Simulation summary

r2SCAN predicts that RbAsS2 (Cc) has a wavenumber of the lowest-lying optical phonon at the Brillouin zone centre (negative if imaginary) of 30.73 1/cm, an average high-frequency dielectric constant of 3.939 and a directionally averaged long-wavelength refractive index of 1.985.
PET-OMat-S (machine-learned potential) gives NbVFe (Imma) a wavenumber of the lowest-lying optical phonon at the Brillouin zone centre (negative if imaginary) of 104.9 1/cm.